## silanol-terminated α-quartz SiO2(0001) slab (geminal SiOH: 9.7 nm⁻²), N atom (in C11H25HfN3; bonded to H, 2 C and Hf; donating an H bond to O; N-C 1.47 to 1.48 Å, N-Hf 2.31 Å) of reacted HfCp(NMe2)3 (turned into C11H25HfN3 (with H2 from the slab, on O)), surface concentration Γ = 0.70 nm⁻²
r2SCAN+rVV10 results
remark: other products may be lower
nitrogen–hydrogen bond length: 1.05 Å
H···O distance of the donated hydrogen bond: 1.73 Å
vertical position with respect to the top non-H surface atom prior to adsorption: 2.0 Å

## protolytic elimination of HBr from TaBr5 + N2H4 to form Ta(NH2NH)Br4 in the gas phase
CCSD(T)//ωB97X-D3(BJ) results
remark: the same calculation in ωB97M-V missed its lab check on transition metals' reaction enthalpies
ΔrH(298 K): -37.8 kJ/mol

## bare (110) face of RuAl, surface Ru atom (bonded to 6 Al and 4 Ru, and to 2 C of the adsorbate; 0.2 Å above the adsorbate-free surface's top heavy atom; one of 2 alike) beside intact adsorbed hexafluorobutadiene, surface concentration Γ = 1.00 nm⁻²
RPBE ΔSCF on r2SCAN+rVV10 geometries results
remark: its lab check passed, but had no case like this; its calibration, in a metal, may not carry over; at best metastable, as a reacted form is lower
EB(Ru 3d5/2) (EF = 0, calibrated to one experimental line): 279.13 eV

## ZnSe, N-for-Se substitution (N_Se)
DD-RSH-CAM results
nearest-neighbour distance dNN of N (neighbour: Zn), charge 0: 1.97 Å
N off-site displacement, q = 0: 0.47 Å

## bond scission of adsorbed SiHCl2 that gives SiHCl* and Cl* on nickel (111)
harmonic transition-state theory on RPBE//rev-vdW-DF2 results
log10(k1/s⁻¹), forward step, T = 200 °C: 11.4
log10(k1/s⁻¹), forward step, T = 300 °C: 11.6
log10(k1/s⁻¹), forward step, T = 400 °C: 11.7
log10 of the reverse rate coefficient in s⁻¹ per surface site at 300 °C, for unit coverages of the reacting species: 8.3

## reaction TiCpCl2* → TiCl2* + (Cp)* on N/Ti-terminated TiN(100)
r2SCAN+rVV10//rev-vdW-DF2 results
remark: the same calculation in rev-vdW-DF2 missed its lab check; DFT didn't follow the whole path
activation energy from the adsorbed reactant: 1.17 eV

## the gas-phase reaction Si(CH3)3(N(CH3)2) + Si(OCH3)(OSiH3)3 → Si(CH3)3(OSi(OSiH3)3) + N(CH3)3, second reactant: a molecular model of a methoxy group; surface modeled: silica
ωB97M-V//ωB97X-D3(BJ) results
remark: not checked against measurements
ΔrH(298 K): -114.8 kJ/mol
ΔrG(100 °C, 1 bar): -97.4 kJ/mol
ΔrG(200 °C, 1 bar): -93.1 kJ/mol
ΔrG(300 °C, 1 bar): -88.8 kJ/mol
ΔrG(400 °C, 1 bar): -84.6 kJ/mol

## the gas-phase reaction Al(tBu)3 → Al(tBu)2 + tBu
ωB97M-V//PBE0-D3(BJ) results
remark: not checked against measurements
bond dissociation enthalpy (BDE) at 298 K: 286.2 kJ/mol
Gibbs energy change on reaction at 298 K and 1 bar: 221 kJ/mol
Gibbs energy change on reaction at 500 K and 1 bar: 176 kJ/mol
Gibbs energy change on reaction at 700 K and 1 bar: 133 kJ/mol